DFT results

compound & symmetry & system & functional & result \\
\hline
IrLuSi$_{3}$ & I4mm, tetragonal & spin-orbit: if heavy & Eliashberg theory (on r2SCAN's linear response, with PBEsol's spin-orbit correction) & intrinsic coherence length ξ$_{0}$ (r²SCAN, SOC-corrected where applicable) 1090 nm; λ$_{ep}$⟨(ħω)²⟩ in r²SCAN, including any correction for spin–orbit coupling 281 meV² \\
B$_{4}$Ir$_{2}$Rh$_{3}$Sr$_{2}$ & Fmmm, orthorhombic & - & Eliashberg theory (on r2SCAN's linear response, with PBEsol's spin-orbit correction) & intrinsic coherence length ξ$_{0}$ (r²SCAN, SOC-corrected where applicable) 1004 nm; λ$_{ep}$⟨(ħω)²⟩ in r²SCAN, including any correction for spin–orbit coupling 622 meV²; α²F-weighted log-average phonon energy from r2SCAN, including any correction for SOC 27.9 meV \\
HfMoNbV$_{3}$ & R3m, rhombohedral & spin-orbit: if heavy & Eliashberg theory (on r2SCAN's linear response, with PBEsol's spin-orbit correction) & intrinsic coherence length ξ$_{0}$ (r²SCAN, SOC-corrected where applicable) 24 nm; spread of the SC gap Δ(k) over the FS (r2SCAN, incl. any SOC correction) 42 %; λ$_{ep}$⟨(ħω)²⟩ in r²SCAN, including any correction for spin–orbit coupling 376 meV² \\
TaNb3C4 & Cmmm & spin-orbit: if heavy & Eliashberg theory (on r2SCAN's linear response, with PBEsol's spin-orbit correction) & intrinsic coherence length ξ$_{0}$ (r²SCAN, SOC-corrected where applicable) 38 nm; spread of the SC gap Δ(k) over the FS (r2SCAN, incl. any SOC correction) 27 %; λ$_{ep}$⟨(ħω)²⟩ in r²SCAN, including any correction for spin–orbit coupling 1295 meV² \\
W7N & Amm2 & spin-orbit: if heavy & Eliashberg theory (on r2SCAN's linear response, with PBEsol's spin-orbit correction) & intrinsic coherence length ξ$_{0}$ (r²SCAN, SOC-corrected where applicable) 232 nm; superconducting gap variation over the Fermi surface 133 %; λ$_{ep}$⟨(ħω)²⟩ in r²SCAN, including any correction for spin–orbit coupling 377 meV² \\
HfTa2C3 & Immm & - & Eliashberg theory (on r2SCAN's linear response, with PBEsol's spin-orbit correction) & intrinsic coherence length ξ$_{0}$ (r²SCAN, SOC-corrected where applicable) 126 nm; λ$_{ep}$⟨(ħω)²⟩ in r²SCAN, including any correction for spin–orbit coupling 1170 meV²; α²F-weighted log-average phonon energy from r2SCAN, including any correction for SOC 23.9 meV \\
Lu$_{4}$Mo$_{5}$Re$_{3}$ & R-3m, rhombohedral & spin-orbit: if heavy & Eliashberg theory (on r2SCAN's linear response, with PBEsol's spin-orbit correction) & intrinsic coherence length ξ$_{0}$ (r²SCAN, SOC-corrected where applicable) 1550 nm; product λ⟨ω²⟩ of EPC constant and mean square phonon frequency 126 meV² \\
orthorhombic tungsten monoboride & - & spin-orbit: if heavy & Eliashberg theory (on r2SCAN's linear response, with PBEsol's spin-orbit correction) & intrinsic coherence length ξ$_{0}$ (r²SCAN, SOC-corrected where applicable) 92 nm; spread of the SC gap Δ(k) over the FS (r2SCAN, incl. any SOC correction) 47 %; λ$_{ep}$⟨(ħω)²⟩ in r²SCAN, including any correction for spin–orbit coupling 901 meV² \\
ZnGa3Ge2Te2 & C2 & spin-orbit: if heavy & Eliashberg theory (on r2SCAN's linear response, with PBEsol's spin-orbit correction) & intrinsic coherence length ξ$_{0}$ (r²SCAN, SOC-corrected where applicable) 434 nm; λ$_{ep}$⟨(ħω)²⟩ in r²SCAN, including any correction for spin–orbit coupling 142 meV² \\
OsRu & Pmma, orthorhombic & spin-orbit: if heavy & Eliashberg theory (on r2SCAN's linear response, with PBEsol's spin-orbit correction) & intrinsic coherence length ξ$_{0}$ (r²SCAN, SOC-corrected where applicable) 1611 nm; λ$_{ep}$⟨(ħω)²⟩ in r²SCAN, including any correction for spin–orbit coupling 218 meV² \\
AuC$_{2}$Y$_{2}$ & I4/mmm, tetragonal & spin-orbit: if heavy & Eliashberg theory (on r2SCAN's linear response, with PBEsol's spin-orbit correction) & intrinsic coherence length ξ$_{0}$ (r²SCAN, SOC-corrected where applicable) 1373 nm; λ$_{ep}$⟨(ħω)²⟩ in r²SCAN, including any correction for spin–orbit coupling 694 meV² \\
MgNb5Sb2 & P-4m2 & spin-orbit: if heavy & Eliashberg theory (on r2SCAN's linear response, with PBEsol's spin-orbit correction) & intrinsic coherence length ξ$_{0}$ (r²SCAN, SOC-corrected where applicable) 21 nm; spread of the SC gap Δ(k) over the FS (r2SCAN, incl. any SOC correction) 31 %; λ$_{ep}$⟨(ħω)²⟩ in r²SCAN, including any correction for spin–orbit coupling 287 meV² \\
CHfNZr & R3m, rhombohedral & spin-orbit: if heavy & Eliashberg theory (on r2SCAN's linear response, with PBEsol's spin-orbit correction) & intrinsic coherence length ξ$_{0}$ (r²SCAN, SOC-corrected where applicable) 453 nm; spread of the SC gap Δ(k) over the FS (r2SCAN, incl. any SOC correction) 31 %; λ$_{ep}$⟨(ħω)²⟩ in r²SCAN, including any correction for spin–orbit coupling 1045 meV² \\
NbTe$_{3}$ & Cmcm, orthorhombic & spin-orbit: if heavy & Eliashberg theory (on r2SCAN's linear response, with PBEsol's spin-orbit correction) & intrinsic coherence length ξ$_{0}$ (r²SCAN, SOC-corrected where applicable) 656 nm; λ$_{ep}$⟨(ħω)²⟩ in r²SCAN, including any correction for spin–orbit coupling 99 meV² \\
YTe & P63/mmc & spin-orbit: if heavy & Eliashberg theory (on r2SCAN's linear response, with PBEsol's spin-orbit correction) & intrinsic coherence length ξ$_{0}$ (r²SCAN, SOC-corrected where applicable) 2904 nm; λ$_{ep}$⟨(ħω)²⟩ in r²SCAN, including any correction for spin–orbit coupling 65 meV² \\
Nb$_{2}$SnTa & P-4m2, tetragonal & - & Eliashberg theory (on r2SCAN's linear response, with PBEsol's spin-orbit correction) & intrinsic coherence length ξ$_{0}$ (r²SCAN, SOC-corrected where applicable) 6 nm; λ$_{ep}$⟨(ħω)²⟩ in r²SCAN, including any correction for spin–orbit coupling 351 meV²; α²F-weighted log-average phonon energy from r2SCAN, including any correction for SOC 11.6 meV \\